| crystal | case | theory | remark | energy of reactive adsorption from the gas phase, negative for exothermic adsorption [eV] |
|---|---|---|---|---|
| pyridine adsorbed on Ir(111), with a quarter layer of O in fcc hollows (2×2) | coverage 0.98 per nm², reacted: split into C5H4N (on Ir and O) and H (on Ir), 1 C-H bond opened | rev-vdW-DF2 | not checked against measurements; other products may be lower | -2.15 |